Simulation summary

[one-shot HSE06 on r2SCAN+rVV10 orbitals and geometries] freestanding (111)-oriented Hf0.5Zr0.5O2 thin film 5 cation layers thick, cut from the ferroelectric orthorhombic Pca2_1 phase, spontaneous polarization along c, Hf/Zr/Hf/Zr plane sequence, top and bottom surfaces each with 1 H2O added per 45 Å² (remark: not checked against measurements; includes the effect of the field from its faces' net charge): surface excess energy per unit area relative to the parent crystal and gaseous H2O at 0 K, averaged over both sides = 0.782 J m⁻², excess energy over the bulk monoclinic (P21/c) polymorph and free H2O molecules at 0 K = 287.7 meV per cation
[transition-state theory on PBE0-D3(BJ)] gas-phase reaction Ga(OiPr) → Ga(OH) + propene (remark: not checked against measurements): base-10 logarithm of the high-pressure limiting rate constant (in s⁻¹) at 200 °C = -15.0, base-10 logarithm of the high-pressure limiting rate constant (in s⁻¹) at 300 °C = -9.9, base-10 logarithm of the high-pressure limiting rate constant (in s⁻¹) at 400 °C = -6.4
[binary-encounter-Bethe (BEB) theory on Hartree-Fock orbitals with an ωB97M-V threshold] gaseous AsH2(iPr), name: isopropylarsine (remark: not checked against measurements): maximum total electron-impact ionization cross section = 12.8 Å², peak position of the electron-impact ionization cross section = 68 eV
[rev-vdW-DF2] otherwise H-covered Ge(110), band of the antisymmetric Ge-H stretch of GeH3 bonded to Ge (2 modes per cell) at the reacting site before the step GeH3* → GeH* + H2(g) (at two bonded surface atoms (Ge-GeH3 and Ge-H)), 1.4 nm² cell (remark: not checked against measurements): per-cell infrared absorption intensity for light polarized normal to the surface = 0.7 km/mol
[HSE06 hybrid DFT] wurtzite AlN doped with Zn on 18.8% of cation sites and charge-compensated by vacancies on 6.25% of the N sites, cell and ions relaxed to zero stress, single Al39Zn9N45 SQS cell: c-axis longitudinal acoustic velocity with piezoelectric stiffening = 9.49 km/s
[r2SCAN ΔSCF on r2SCAN+rVV10 geometries] bare MgO(100), surface Mg atom (bonded to 5 O, and to O of the adsorbate; 0.1 Å above the adsorbate-free surface's top heavy atom) beside intact adsorbed acetic acid, coverage 0.71 per nm² (remark: at best metastable, as a reacted form is lower): Mg 2p3/2 binding energy shift relative to the substrate peak = 0.57 eV, initial-state contribution to the Mg 2p3/2 core-level shift relative to the substrate peak = 0.33 eV, Mg 2p3/2 XPS shift due to final-state effects, measured from the substrate's own peak = 0.24 eV
[DD-RSH-CAM] c-In2O3, oxygen-site selenium (remark: the host's gap may be too wide): E(4+/2+) - E_VBM = 1.93 eV, E_CBM - E(4+/2+) = 1.75 eV, E(2+/0) - E_VBM = 2.50 eV, E_CBM - E(2+/0) = 1.18 eV
[LAK on r2SCAN geometries] amorphous In-Ga-Zn-O (In:Ga:Zn = 3:2:1), O atom (bonded to 3 In; 2.92 Å from the defect) at an O vacancy (charge +2; the missing O was bonded to 2 In, 1 Ga and 1 Zn; nearest metals Zn at 2.5 Å, In at 2.8 Å, Ga at 2.8 Å, In at 3.3 Å and In at 3.5 Å) (remark: such values missed their lab check; a learned potential made the glass; includes a lasting rearrangement of the glass): ¹⁷O quadrupole coupling constant (C_Q) = 4.65 MHz
[HSE06 hybrid DFT] wurtzite GaN (space group P63mc), W migration by the interstitial mechanism, path: the lowest for long-range travel within one plane, charge +2 (remark: a rival form or path lies close; not checked against measurements): ΔV_m (> 0 if the migration barrier rises under compression) = 0.4 Å^3
[transition-state theory on rev-vdW-DF2//r2SCAN+rVV10] clean (110) facet of W, reaction [S]* + Mo(CO)6 → [S]Mo(CO)5* + CO at a full inhibitor layer of benzenethiol (bound by PhSH → C6H5* + S* + ½ H2; 2.0 per nm²), 1.48 nm² slab cell, gas phase at 10 Pa (remark: not checked against measurements; from a constrained structure, not a true saddle; with estimated vibrations): log10 of the site-normalised net rate (s⁻¹) at 150 °C, parallel reactions not considered = -0.8, log10 of the site-normalised net rate (s⁻¹) at 250 °C, parallel reactions not considered = -1.8, log10 of the site-normalised net rate (s⁻¹) at 350 °C, parallel reactions not considered = -1.2
[ωB97M-V//PBE0-D3(BJ)] gas-phase reaction Ga(OEt) → Ga + OEt (remark: not checked against measurements): bond dissociation enthalpy (BDE) at 298 K = 388.9 kJ mol⁻¹, ΔG_r at 298 K and 1 bar = 352 kJ mol⁻¹, ΔG_r at 500 K and 1 bar = 324 kJ mol⁻¹, ΔG_r at 700 K and 1 bar = 295 kJ mol⁻¹
[r2SCAN+rVV10] H2S adsorbed on the clean β-Si3N4(10-10) surface, molecular adsorbate, areal density 0.76 nm⁻²: deformation energy of the substrate = 0.30 eV, adsorbate contribution to the deformation energy = 0.00 eV, adsorbate-surface interaction energy relative to the deformed fragments = -1.46 eV, change in nonlocal dispersion energy on adsorption = -0.14 eV, change in zero-point vibrational energy on adsorption = 0.10 eV, maximum harmonic frequency of the adsorbate = 2656 cm^-1
[ωB97M-V//ωB97X-D3(BJ)] the product complex of the gas-phase ligand exchange GeCl4 + Al(C2H5)3 → GeCl3CH2CH3 + Al(C2H5)2Cl, singlet (remark: not checked against measurements): ΔH_298 with respect to the isolated reactants = -182.0 kJ mol⁻¹
[HISS] N occupying the oxygen site in a-Ga2O3, 3-fold O site, pre-defect bonds to Ga of 1.83/1.91/1.92 Å (remark: a learned potential made the glass; not checked against measurements, and a related check on crystals missed; a single hole may be bound too weakly; one site in one model): donor ionization energy (+/0) = 2.80 eV, E_CBM - E(0/-) = 1.84 eV, E(+/0) - E_VBM = 1.68 eV, acceptor ionization energy (0/-) = 2.64 eV
[B3LYP-D4/C-PCM] aqueous cleavage of the Sn-O bond of Sn(OH)3-OZn(OH)(H2O)2 (a cluster model of an oxide of In, Ga, Zn or Sn, such as IGZO or ITO) by HF, plus 3 explicit H2O, etchant conc. 1 M, route beginning with attachment of the incoming group to the metal (remark: this method missed its lab check; the metal has fewer neighbors than in many solids, so may react far more easily than its film; the metal may hold too few waters; ωB97M-V's barriers on metals are below measured ones; forms with a further bridge, which can be much lower, were left out): free energy difference at 25 °C between the two points that fix the ωB97M-V barrier (upper minus lower) = 50.8 kJ mol⁻¹
[a mean-field microkinetic model on optB88-vdW//rev-vdW-DF2 (worse than guessing on published processes)] thermal ALD growth of RuSi by alternating exposure of Ru/Si-terminated CsCl-type RuSi(110) to [RuCl2(CO)3]2 and then SiH3Cl, doses: 10 Pa for 2 s then 100 Pa for 10 s, with 5 s purges (remark: this model missed its lab check; growth from the precursor alone may be false; the model has no sink for the precursor's carbon, so any that stays limits growth; some by-products' volatility is assumed; self-limited growth, off the film's composition; the amount may depend on the film's assumed reach): net Ru loading per cycle at T = 200 °C = 14 atoms/nm², net Si loading per cycle at T = 200 °C = 21 atoms/nm², net Ru loading per cycle at T = 300 °C = 23 atoms/nm², net Si loading per cycle at T = 300 °C = 35 atoms/nm²